monoclinic hafnia (#14), Mo-on-Hf substitution, charge 0, spin 1, about C1 symmetry
functional: r2SCAN on HSE06 geometries
net spin on all the Hf atoms: 0.05 electrons
net spin on all the Mo atoms: 1.60 electrons
net spin on all the O atoms: 0.35 electrons